Computed values

r2SCAN+rVV10 run on uncovered (111) face of rhodium, surface Rh atom (bonded to 9 Rh, and to Si of the adsorbate; 0.1 Å above the adsorbate-free surface's top heavy atom) beside reacted SiHCl3 (split into Cl2Si (on Rh), H (on Rh) and Cl (on Rh)), coverage 1.01 per nm² (remark: other products may be lower) finished: d_min(Rh–Rh) = 2.65 Å, largest bonded Rh–Rh distance = 2.76 Å, Rh(surface)-Si(adsorbate) bond distance = 2.26 Å